Calculated properties

Q: What does r²SCAN give for TiMoB4 (space group P6/mmm, #191)?
A: The shear modulus is 223 GPa and the Young's modulus E is 532 GPa.

Q: What does r2SCAN+rVV10 give for K6Mg5(CO3)8 (space group R-3m, #166)?
A: The shear modulus is 25 GPa and the Young's modulus E is 67 GPa.

Task: estimate the r²SCAN result for Ni4CdP3 (space group Imm2, #44).
Answer: shear modulus 69 GPa and Young's modulus E 182 GPa

Q: What does r²SCAN give for Ce3Si (space group Pm-3m, #221)?
A: The shear modulus is 35 GPa and the Young's modulus E is 86 GPa.

Task: estimate the r²SCAN result for ScCo3C (space group Cmcm).
Answer: shear modulus 63 GPa and Young's modulus E 168 GPa

Task: estimate the GGA-PBE result for LaRh2Sn (space group Cmcm, #63).
Answer: shear modulus 24.7 GPa and Young's modulus E 69 GPa

Task: estimate the r2SCAN+rVV10 result for Na2BaCdP2 (space group Pmc21).
Answer: shear modulus 15.3 GPa and Young's modulus E 39.3 GPa

Q: What does r²SCAN give for VNiSi (space group Pnma, #62)?
A: The shear modulus is 99 GPa and the Young's modulus E is 248 GPa.

Task: estimate the GGA-PBE result for orthorhombic NaClO4 (space group Cmcm).
Answer: shear modulus 9.4 GPa and Young's modulus E 24 GPa

Q: What does r²SCAN give for BaAlSn (space group P6_3/mmc, #194)?
A: The shear modulus is 29.5 GPa and the Young's modulus E is 71 GPa.

Q: What does r2SCAN+rVV10 give for TlLaHf2S6 (space group P2_1/m, #11)?
A: The shear modulus is 33 GPa and the Young's modulus E is 82 GPa.

Task: estimate the r²SCAN result for tantalum(IV) carbide (space group P6_3/mmc, #194).
Answer: shear modulus 213 GPa and Young's modulus E 526 GPa
As measured, TaC (B1, Fm-3m) has a shear modulus of 220 GPa (300 K). As measured, TaC (Fm-3m) has a Young's modulus of 560 GPa.

Task: estimate the r²SCAN result for β1-NiZn (space group P4/mmm).
Answer: shear modulus 70.4 GPa and Young's modulus E 186 GPa

Q: What does GGA-PBE give for Sc6FeSb2 (space group P-62m, #189)?
A: The shear modulus is 45 GPa and the Young's modulus E is 113 GPa.

Q: What does r²SCAN give for ordered Sr0.5Ca0.5Os2As2 (space group Cmmm, #65)?
A: The shear modulus is 35 GPa and the Young's modulus E is 90 GPa.

Q: What does r²SCAN give for RbNb2MoRe3Te6 (space group Pm, #6)?
A: The shear modulus is 13 GPa and the Young's modulus E is 32 GPa.